r²SCAN gives PuNiAs [P6_3/mmc] a number of electrons in occupied 6d states per Pu atom of 2.4, a number of electrons in occupied 5f states per Pu atom of 5.4, a barycentre of the filled part of the Pu 5f band referenced to the Fermi energy of -1.19 eV, a number of electrons in occupied 3d states per Ni atom of 8.9, a barycentre of the filled part of the Ni 3d band referenced to the Fermi energy of -2.02 eV and a number of electrons in occupied 4s states per As atom of 1.4.
r²SCAN predicts that Zr3CoNiPtAl3 [P-6] has an abs(m_spin) on Co (SOC) of 0.74 μ_B.
r2SCAN+U gives Tl3MnV2F9 [P-3m1] an electron effective mass m* of 0.47 m_e.
r²SCAN gives Zr4C3P [P63/mmc] a g(EF) of 0.18 per eV per atom.
r2SCAN+rVV10 gives CsLi2LaI6 [R-3] a valence-band hole effective mass within the ab plane of 1.6 m_e.
r2SCAN+U predicts that SrZn2MnF8 [I-4] has a μ_0M_s of 0.38 T.
r²SCAN gives Ti8ZnBi2 [C2/m] a shear modulus of elasticity of 46.8 GPa, an elastic modulus of 121 GPa, a Poisson ratio (ν) of 0.29, a density of 7.04 g/cm^3, a bulk modulus of 97.2 GPa and a universal anisotropy factor AU of 1.8.
r²SCAN gives Sc5Mg2Ag2Zn [P4/mbm] an average volume per atom of 22.1 Å3/atom.
r²SCAN predicts that V5Fe3 [P4/mmm] has a magnetic moment per atom of 0.11 μ_B/atom.
r²SCAN gives SrCoOSe [P6_3mc] an energy separation to the next valence band of the same spin of 0.00 eV.
r2SCAN+rVV10 gives UAsSe4 [P2/m] a density of states effective mass of holes of 2.4 m_e, an effective density of states in the valence band at 300 K of 9.1e+19 per cm³ and an energy separation to the next valence band of the same spin of 0.07 eV.
r2SCAN+rVV10 predicts that Cs2AgPuCl6 [Fm-3m] has a magnetic moment per atom of 0.50 μ_B/atom.
HSE predicts that La4PtSn3 [Pmm2] has a computed energy band gap of 0.00 eV.
r²SCAN predicts that VNiSb2 [Pnma] has a vanadium electric field gradient (Vzz) of 1.44 ×10²¹ V/m², an EFG asymmetry parameter η at the V site of 0.07, a magnitude of CQ(V) of 1.81 MHz, a V NQR frequency ν_NQR (highest line) of 0.387 MHz, a nickel electric field gradient (Vzz) of 1.96 ×10²¹ V/m² and an EFG asymmetry parameter η at the Ni site of 0.81.
r2SCAN+rVV10 gives K2AgRhBr6 [P-3m1] an average net Bader charge per K atom of 0.88 e, an average net Bader charge per Ag atom of 0.52 e, an average net Bader charge per Rh atom of 0.72 e and an average net Bader charge per Br atom of -0.50 e.
r2SCAN+U+rVV10 predicts that RbBaCrCl6 [P-31c] has an E above hull of 99 meV atom⁻¹ and a density of 2.91 g/cm^3.
r2SCAN + SOC gives cesium hexachloroniobate(V) (CsNbCl6) [C2/c] a spin-orbit-induced spin splitting in the valence band of 0.00 meV, a linear-in-k valence-band spin-splitting parameter of 0.00 eV Å, a conduction-band spin splitting Δc of 0.00 meV and a linear spin-splitting coefficient of the conduction band of 0.00 eV Å.
r2SCAN+rVV10 gives Tl4La3InS8 [R-3m] an average volume per atom of 27.7 Å3/atom.
r²SCAN predicts that Er5Si3 [P6_3/mcm] has a CIE 1976 lightness of 74, an a* value of 4, a b* (CIELAB color) of -2 and a chroma C* of 4.
r2SCAN shifted to the HSE06 gap predicts that K3Tl2AcO6 [C2/m] has a refractive index at 589 nm at 27° to the c axis of 2.07, a refractive index nb at 589 nm of 2.22 and a refractive index at 589 nm for light polarized at 45° to a of 2.23.
r²SCAN gives CaTe2O5 [P21/c] a B0 of 32 GPa.
r²SCAN predicts that ScMgIn [P-62m] has a real part ε1 of the complex permittivity for 633 nm light of -7.1 and an ε2 at 633 nm of 24.
r²SCAN gives Sc7PS5 [Cmcm] a g(EF) of 0.47 per eV per atom.
r2SCAN+U+rVV10 gives K2CoI5 [I4mm] a distance between the nearest cobalt and iodine atoms of 2.68 Å and a distance between the nearest potassium and iodine atoms of 3.73 Å.